Calculated properties

According to HSE, IrO8Pt2Ru (space group Immm) (remark: doubtful: the cell and its end members may not have kept one structure) has a ΔE_mix vs. Cmmm RuPtO4 and Cmmm IrPtO4 of -77.75 meV per atom.